Calculated properties

According to DFT-PBEsol, Co6Zn2C (space group P4/mmm) has a volume of 10.4 Å³/atom.
According to DFT-r2SCAN, AgZn2AlSe4 (space group Fmm2) has a volume of 23.6 Å³/atom.